Calculated properties

With TASK, we obtain for a C dangling bond (backed by three Si) near the interface of SiO2 on the polar faces of 4H-SiC (model 2) (1.0 Å into the 4H-SiC from interface 2, the C face, (000-1), of 4H-SiC against SiO2) (remark: one site in one model; shallow levels aren't counted) a stable charge state at the VBM of 4H-SiC of 0.00 e and a stable charge state at the CBM of 4H-SiC of -1 e.